Simulation summary

Within HSE06-D3(BJ)//r2SCAN+rVV10, the etch step Cl(g) → Cl (on its neighbour Si), with none of the surface's bonds parted (the first reaction of Cl• near the Si-Si back bond of (*Ge)(*GeCl)(*Si)SiCl) on 2×1-reconstructed Si₀.₅Ge₀.₅(100) surface, one Cl per dimer atom (surface unit cell of 1.22 nm²) (remark: this method missed its lab check on barriers; another bond may react more easily; its electronic state is in doubt; one random arrangement of the alloy; semilocal DFT tends to lower or remove radicals' barriers; the etchant has already bound at the start; the saddle may be that of another motion; without the halogen atom's spin-orbit coupling) is found to have a saddle-point energy relative to the separated reactants of -1.16 eV.

The reaction Si-O + H2S → Si-SH + H-O of one molecule with one Si-O bond in amorphous Si-O-C network in which 9% of the atoms are C and none are H (model stoichiometry Si₄₂C₁₀O₆₄) (one 1.67 Å bond screened for low saddle-point and product energies, nearest neighbours 4 O for the attacked Si and 2 Si for the leaving O, whose bond angle is 133°) was studied in r2SCAN on r2SCAN+rVV10 geometries (remark: barely checked against measurements; the glass is a bond-switching model; probably about 0.2 eV too low, to judge by coupled cluster on molecules), where its barrier height ΔE‡ relative to the infinitely separated molecule and glass equals 0.80 eV and its activation energy E_a from the lowest-energy pre-reaction state at the bond equals 1.01 eV.